First-principles data

[GGA-PBEsol] HgZnSe2 in P6_3mc (remark: doubtful): lattice thermal conductivity κ_L along c at 300 K = 1.227 W/m·K
[HSE] Ga2Al2As3Sb in Cmm2, under uniaxial strain of +2% in the [010] direction (remark: without LO-TO splitting): highest phonon wavenumber at q = 0 (without LO–TO splitting) = 360 cm^-1
[PBEsol0] Pb3SnO6 in R-3, at 1.5 gigapascals: minimum optical phonon frequency ω_min at the Γ point (imaginary modes negative) = 64.34 cm^-1
[PBEsol+DMFT] MnMg3Se4 in P-42m: largest long-lived d-shell local moment in the paramagnetic state = 4.828 μB, instantaneous d-shell moment (maximum over sites) = 4.846 μB
[r²SCAN] ZrV2N3 in P4/mmm, on the lattice of ZrTi2N3: theoretical band gap E_g = 0.00 eV
[GGA-PBEsol] Nb3TiRh2 in P4mm: volume = 16.0 Å3/atom
[SCAN+rVV10] MgAgAs-type TiPtGe, -1.5% equibiaxial strain in (110): volume = 16.8 Å3/atom
[HSE] InGa2AlSb2As2 in Cm: theoretical band gap E_g = 0.87 eV
[r²SCAN+SOC] RbCa4P2As in P4/mmm: formation enthalpy = -1.06 eV atom⁻¹
[PET-OMat-S (machine-learned potential)] HfTa2N in P4/nmm (remark: without LO-TO splitting): highest phonon wavenumber at q = 0 (without LO–TO splitting) = 544 cm^-1
[PET-MAD-S 1.6+D3(BJ) (machine-learned potential)] GaAlN2 in P-4m2, at 7.5 gigapascals: lattice thermal conductivity at 300 K, averaged over x, y and z = 137.2 W/m·K, in-plane (⊥ c) lattice thermal conductivity at 300 K = 156.2 W/m·K, lattice thermal conductivity κ_L along c at 300 K = 98.99 W/m·K, orientation-averaged phonon thermal conductivity at 300 K for isotopically pure material = 150.0 W/m·K
[r²SCAN+SOC] InAl3P2Sb2 in Cm, -2% equibiaxial strain in (001): volume = 25.2 Å3/atom
[r²SCAN] Hg3Zn3Se4Te2 in Cm, at 2 gigapascals: volume = 27.0 Å3/atom
[rev-vdW-DF2] InAl3AsSb3 in Amm2: minimum optical phonon frequency ω_min at the Γ point (imaginary modes negative) = 44.30 cm^-1
[rVV10] CaPdAlGe in R3m: theoretical band gap E_g = 0.00 eV
[r²SCAN-L] Zr3VC2N2 in P-6m2: formation enthalpy = -1.21 eV atom⁻¹